Computed values

Within DFT (PBEsol), tetragonal BaSrW2O8 in I-4, no. 82 (ε_biax = +2.25% in the (001) plane, all other strains zero) is found to have an average distance from each atom to its closest neighbor of 1.942 Å, a minimum first-shell coordination distance d_min of O of 1.797 Å and a longest center-to-vertex distance in the O coordination polyhedron of 1.800 Å.

Within DFT (r2SCAN), monoclinic Li2CrO3 in Cc, no. 9 (remark: doubtful: it includes the strain energy of another functional's geometry) is found to have an enthalpy of formation of -2.23 eV/atom.

MnFe3 in R-3m (+0.5% biaxial strain in the (11-20) plane) was studied in PET-OMat-S (machine-learned potential), where its energy difference ΔE with respect to the unstrained lattice equals 0.608 meV per atom and its mean in-plane stress σ∥ (positive = tensile) equals 1.646 GPa.

Within PET-OMat-S (machine-learned potential), trigonal RhCo4Ni in P3m1, no. 156 is found to have an enthalpy of formation of 0.06 eV/atom.

Within DFT (PBEsol), orthorhombic Ag2S in Cmcm, no. 63 (biaxially strained by -1.5% in the (001) plane) is found to have a lowest Γ-point phonon frequency excluding acoustic modes (imaginary reported as negative) of 28.22 cm⁻¹.

hexagonal Ti3Co3PbSi2 in P-62m, no. 189 was studied in DFT (PBEsol), where its volume equals 14.1 Å3/atom.

In the lab, Ga0.5In0.5As (alloy, F-43m) shows a band gap of 0.75 eV. trigonal InGaAs2 in P3m1, no. 156 was studied in hybrid DFT (HSE06), where its theoretical Eg^dir equals 0.434 eV.

Within B3PW91, GeS2 in P42/nmc is found to have a theoretical Eg^dir of 2.670 eV.

Within DFT (PBEsol), trigonal Ge6O in P-31m, no. 162 (under 10 GPa) is found to have a volume of 15.3 Å3/atom.

Within CHGNet 0.3.0 (machine-learned potential), hexagonal NaLiBa2As2 in P-62m, no. 189 (biaxially strained by -3% in the (10-10) plane) is found to have a volume of 28.7 Å3/atom.

Within rev-vdW-DF2, trigonal WMoTe4 in P-3m1, no. 164 is found to have a cell length a of 3.535 Å, a c-axis lattice parameter of 28.17 Å, a ρ of 8.607 g/cm3 and an average distance from each atom to its closest neighbor of 2.734 Å.

Within DFT (r2SCAN), cubic TaCo2 in Fd-3m, no. 227 (biaxially strained by +0.5% in the (111) plane) is found to have a density of states within about 0.2 eV of the Fermi energy of 0.800 states/eV per atom, a near-EF spin polarization of 18.88 % and a maximum site-projected spin moment of 1.463 μ_B.